Simulation summary

1. tetragonal Ga2GeTe (space group No. 122): r2SCAN+rVV10 lattice thermal conductivity along a at 300 K by the Boltzmann equation in r2SCAN 11.05 W/(m K), lattice thermal conductivity along b at 300 K by the Boltzmann equation in r2SCAN 11.05 W/(m K), lattice thermal conductivity along c at 300 K by the Boltzmann equation in r2SCAN 9.56 W/(m K), free path beyond which half of the heat is carried at 300 K by the Boltzmann equation in r2SCAN 90.9 nm, mean lattice thermal conductivity with one isotope of each element at 300 K by the Boltzmann equation in r2SCAN 10.88 W/(m K), share of the heat-carrying phonons' scattering that is by four-phonon collisions at 300 K by the Boltzmann equation in r2SCAN 10.9 %
2. tetragonal GeSbZr (space group No. 129): r2SCAN+D4 density 7.53 g/cm³, energy above competing phases 2 meV/atom, states at Fermi level 0.31 per eV per atom
3. trigonal HfLaO6Sb (space group No. 149): Boltzmann equation in r2SCAN share of the lattice thermal conductivity that is tunnelling between modes at 300 K by the Boltzmann equation in r2SCAN 2.91 %, ratio of the best direction's lattice thermal conductivity to the worst's at 300 K by the Boltzmann equation in r2SCAN 1.43, lattice thermal conductivity in its worst direction at 300 K by the Boltzmann equation in r2SCAN 4.72 W/(m K), mean width of the phonons, as a share of their frequency, at 300 K by the Boltzmann equation in r2SCAN 1.35 %, mean lattice thermal conductivity at 300 K by the Boltzmann equation in r2SCAN 6.06 W/(m K)
4. tetragonal Al2Ga2La (110) (space group No. 139): r2SCAN meta-GGA surface energy 0.87 J/m2